First-principles data

Crystal & Case & Theory & Remark & Hubbard U of the defect level, U_eff, with q = +2 as the middle charge state [eV] & Hubbard U of the defect level, U_eff, with q = +1 as the middle charge state [eV] \\
\hline
nitrogen interstitial near the heterointerface of an amorphous SiO$_2$ film on amorphous InGaZnO$_4$ & 1.8 Å into the amorphous InGaZnO4 from interface 2, bonded to 1 Ga + 2 O at charge +3, bonded to 1 In + 1 O + 1 Si + 1 Zn at charge -1 & HISS & one site in one model; not converged with the cell's size; the same calculation in HSE06 missed its lab check & 0.70 & 0.19 \\